DFT results

According to one-shot HSE06 on r²SCAN+rVV10 orbitals and geometries, a free-standing (-111) slab of monoclinic (P21/c) ZrO2 with 2 cation layers (adsorbate-free) (remark: not checked against measurements; the k-mesh can miss a band edge) has an electron affinity (from the bulk band edge, mean of both faces) of 2.40 eV.

At the one-shot HSE06 on r²SCAN+rVV10 orbitals and geometries level, a free-standing (111) slab of polar orthorhombic (Pca21) HfO2 with 5 cation layers (bulk P along [001], H2O surface density of 4 per 45 Å² on each of the two faces) (remark: not checked against measurements; some molecules are loosely bound and turn easily; sensitive to the arrangement of H; the k-mesh can miss a band edge) shows an electron affinity (from the bulk band edge, polarization's positive face) of -0.49 eV and an electron affinity (from the bulk band edge, polarization's negative face) of 1.27 eV.

At the one-shot HSE06 on r²SCAN+rVV10 orbitals and geometries level, a free-standing (110) film of 8 cation layers cut from cubic (fluorite, Fm-3m) CeO2 (with 4 HF taken up on each face per 42 Å² cell) (remark: not checked against measurements; sensitive to the arrangement of H; one-shot gaps come out too wide in this compound; the k-mesh can miss a band edge) shows an electron affinity (mean of both faces) of 3.71 eV and a computed band gap (counting any surface states) of 4.51 eV.

At the one-shot HSE06 on r²SCAN+rVV10 orbitals and geometries level, a free-standing (111) slab of polar orthorhombic (Pca21) Hf0.5Zr0.5O2 with 5 cation layers (polar c axis, alternating Hf/Zr planes, F⁻ and H⁺ added to the positive and negative faces respectively, 1 of each per 45 Å² surface cell) (remark: not checked against measurements; sensitive to the arrangement of H; the k-mesh can miss a band edge) shows an electron affinity (from the bulk band edge, polarization's positive face) of 2.59 eV and an electron affinity (from the bulk band edge, polarization's negative face) of 1.40 eV.

At the one-shot HSE06 on r²SCAN+rVV10 orbitals and geometries level, a free-standing (01-11) film of 6 cation layers cut from hexagonal (P-3m1) La2O3 (indexed on a 3.9 × 3.9 × 6.1 Å cell, 2×1 cell, with 1 × (O replaced by 2 F) on each face per 55 Å² cell) (remark: not checked against measurements; the k-mesh can miss a band edge) shows an electron affinity (from the bulk band edge, mean of both faces) of 1.16 eV.

At the r²SCAN+rVV10 level, a free-standing (001)-cut slab of Pbca TiO2 (brookite) containing 6 layers of metal atoms (Miller indices referred to a 9.2 × 5.4 × 5.1 Å cell, 7 H2O adsorbed per 50 Å² surface cell on each side) (remark: not checked against measurements; some molecules are loosely bound and turn easily; sensitive to the arrangement of H; the k-mesh can miss a band edge) shows an electron affinity (from the bulk band edge, mean of both faces) of 4.13 eV.

According to r²SCAN+rVV10, a freestanding (101)-oriented rutile SnO2 (P42/mnm) film 6 cation layers thick (surface loading of 3 HF for every 27 Å² of each face) (remark: not checked against measurements; some molecules are loosely bound and turn easily; sensitive to the arrangement of H; the k-mesh can miss a band edge) has an electron affinity (from the bulk band edge, mean of both faces) of 7.07 eV.

At the one-shot HSE06 on r²SCAN+rVV10 orbitals and geometries level, a free-standing wurtzite (P6_3mc) GaN(11-20) slab with 10 cation layers (εxx = εyy = +2%, clean slab) (remark: not checked against measurements; the k-mesh can miss a band edge) shows an electron affinity (from the bulk band edge, mean of both faces) of 3.76 eV.

According to r²SCAN+rVV10, a free-standing (-201) film of 6 cation layers cut from β (C2/m) Ga2O3 (indexed on a 12.2 × 3.0 × 5.8 Å cell, 2×1 cell, with 1 × (3 O replaced by 2 N) on each face per 45 Å² cell) (remark: not checked against measurements; the k-mesh can miss a band edge) has an electron affinity (from the bulk band edge, mean of both faces) of 4.60 eV.